DFT results

## the transition state of the gas-phase reaction MoOCl4 + C6H5OH → MoO(OC6H5)Cl3 + HCl, singlet path; second reactant: a molecular model of a phenolic hydroxyl; surface modeled: an oxidised carbon mask, or a resist
ωB97X-D3(BJ) results
magnitude of the imaginary frequency: 861 cm-1
total Hirshfeld charge on the first reactant's atoms: -0.04 e

## gas-phase silylation TS for SiH2Cl2 + SiH4 → SiH3SiH2Cl + HCl, singlet path
ωB97X-D3(BJ) results
magnitude of the imaginary frequency: 931 cm-1
Si-H distance (additional bond between the two reactants): 1.68 Å
Si-H Mayer bond order (additional bond between the two reactants): 0.29
total Hirshfeld charge on the first reactant's atoms: -0.18 e

## transition state of the gas-phase reaction MoH2Cp2 + Si(OH)(OSiH3)3 → MoH(OSi(OSiH3)3)Cp2 + H2, singlet path; second reactant: a molecular model of a lone silanol; surface modeled: silica
ωB97X-D3(BJ) results
magnitude of the imaginary frequency: 593 cm-1
Mo-H distance (additional bond between the two reactants): 2.38 Å
Mo-H Mayer bond order (additional bond between the two reactants): 0.19
total Hirshfeld charge on the first reactant's atoms: 0.62 e

## transition state of the gas-phase reaction CoCp(CO) + Si(OH)2(OSiH3)2 → CoH(OSi(OH)(OSiH3)2)Cp(CO), triplet path; second reactant: a molecular model of a geminal silanol; surface modeled: silica
ωB97X-D3(BJ) results
magnitude of the imaginary frequency: 802 cm-1
total Hirshfeld charge on the first reactant's atoms: 0.25 e
net spin population on the first reactant's atoms: 2.01